Crystal, Case, Method, Remark, ¹⁷O NMR quadrupolar coupling parameter C_Q [MHz], η_Q
a-InGaZnO4 cooled at a rate of 270 × 10¹² K/s, "O atom (bonded to 1 In, 1 Ga and 2 Zn; 3.55 Å from the defect) at an O vacancy holding one H (charge +1; as H on metal; the missing O was bonded to 1 In, 1 Ga and 2 Zn; nearest metals Ga at 1.9 Å, Zn at 2.4 Å, Zn at 2.5 Å, In at 2.8 Å and Ga at 3.3 Å)", r2SCAN, such values missed their lab check; a learned potential made the glass, -1.69, 0.23